DFT results

DFT (LDA) predicts that Mn4Si (space group I4/m) has a magnetisation with spins free to turn of 0.00 T and a lead of the lowest order, collinear or not, over parallel spins of 175 meV per magnetic atom.

DFT (LDA) gives D019 Mn3Ga (space group P63/mmc) a magnetisation with spins free to turn of 0.00 T and a lead of the lowest order, collinear or not, over parallel spins of 161 meV per magnetic atom.

DFT-r2SCAN gives Ca2Mn5Al3 (space group I4/mmm) a magnetisation with spins free to turn of 0.44 T and a lead of the lowest order, collinear or not, over parallel spins of 120 meV per magnetic atom.

DFT-r2SCAN gives Mn2Ir2Al (space group I4/mmm) a magnetisation with spins free to turn of 0.00 T and a lead of the lowest order, collinear or not, over parallel spins of 351 meV per magnetic atom.

r2SCAN+U gives NaMnOF (space group P3m1) a magnetisation with spins free to turn of 0.00 T and a net moment per magnetic atom with spins free to turn of 0.00 μB.